DFT results

With WC, we obtain for Ni$_{7}$Cu$_{5}$ (Pmm2, orthorhombic) a density of states N(E) averaged over approximately E$_{F}$ ± 0.4 eV of 1.190 states/eV per atom, a spin polarisation in the vicinity of the Fermi level of -43.15 % and a maximum local spin moment of 0.489 Bohr magnetons.
Calculations on the V$_{Al}^{×}$ defect (11-fold site) in NbCoAl$_{5}$ (P4/mmm, tetragonal) (28-atom cell) with HSE06 hybrid DFT yield a density of states N(E) averaged over approximately E$_{F}$ ± 0.4 eV of 0.323 states/eV per atom.
Calculations on Sc$_{2}$TeSe (P6$_{3}$/mmc, hexagonal) with r2SCAN+SOC yield a density of states N(E) averaged over approximately E$_{F}$ ± 0.4 eV of 0.464 states/eV per atom.
With HSE06 hybrid DFT, we obtain for Ca2Ru2O7 (Imma) a density of states N(E) averaged over approximately E$_{F}$ ± 0.4 eV of 0.010 states/eV per atom and a maximum local spin moment of 1.857 Bohr magnetons.
Calculations on the Mo$_{V}$ defect in NbVP (P31m, trigonal) (1 in 9) with DFT (PBEsol) yield a density of states N(E) averaged over approximately E$_{F}$ ± 0.4 eV of 0.555 states/eV per atom.
Calculations on Ta3ZnC2 (P63/mmc) with rMS-RPBEl yield a density of states N(E) averaged over approximately E$_{F}$ ± 0.4 eV of 0.382 states/eV per atom.
Calculations on the Ir$_{Co}^{×}$ defect in NbIrCo$_{4}$ (F-43m, cubic) (24-atom cell) with r2SCAN meta-GGA yield a density of states N(E) averaged over approximately E$_{F}$ ± 0.4 eV of 0.949 states/eV per atom, a spin polarisation in the vicinity of the Fermi level of -58.14 %, a total spin moment per cell of 27.49 Bohr magnetons and a maximum local spin moment of 1.928 Bohr magnetons.
Calculations on the Ta$_{Ge}$ defect in A15 Nb$_{3}$Ge (Pm-3n, cubic) (1 in 8) with DFT (PBEsol) yield a density of states N(E) averaged over approximately E$_{F}$ ± 0.4 eV of 0.954 states/eV per atom.
With DFT (PBEsol), we obtain for Al substituting for Zn in SrAgZnSi2 (I-4m2) (1 in 5) a density of states N(E) averaged over approximately E$_{F}$ ± 0.4 eV of 0.215 states/eV per atom.
With r2SCAN+rVV10, we obtain for the Sb$_{Sn}^{×}$ defect (6-fold site) in Ni$_{3}$Sn$_{2}$Sb$_{2}$ (P1, triclinic) (35-atom cell) a density of states N(E) averaged over approximately E$_{F}$ ± 0.4 eV of 0.414 states/eV per atom.
With HSE06 hybrid DFT, we obtain for the Al$_{Ru}^{×}$ defect (next to 4 Al, 9 Cu and 1 Ru) in Ru$_{2}$Cu$_{7}$Al$_{3}$ (P3m1, trigonal) (36-atom cell) a density of states N(E) averaged over approximately E$_{F}$ ± 0.4 eV of 0.308 states/eV per atom.
With DFT-LDA, we obtain for the Au$_{Cu}^{×}$ defect in CuAuSn (F-43m, cubic) (24-atom cell) a density of states N(E) averaged over approximately E$_{F}$ ± 0.4 eV of 0.348 states/eV per atom.
With HSE06 hybrid DFT, we obtain for Ti$_{15}$Te$_{11}$Br (Cm, monoclinic) a density of states N(E) averaged over approximately E$_{F}$ ± 0.4 eV of 0.574 states/eV per atom.
Calculations on the V$_{In}^{×}$ defect (site 5 of 6) in In$_{6}$GaTe$_{4}$Se$_{3}$ (Cm, monoclinic) (42-atom cell) with r2SCAN meta-GGA yield a density of states N(E) averaged over approximately E$_{F}$ ± 0.4 eV of 0.336 states/eV per atom.
With optB88-vdW, we obtain for Ga$_{3}$Al$_{5}$N$_{7}$As (Cm, monoclinic) a density of states N(E) averaged over approximately E$_{F}$ ± 0.4 eV of 0.031 states/eV per atom.
Calculations on ScHfN$_{2}$ (P6$_{3}$/mmc, hexagonal) with r2SCAN+SOC yield a density of states N(E) averaged over approximately E$_{F}$ ± 0.4 eV of 0.269 states/eV per atom.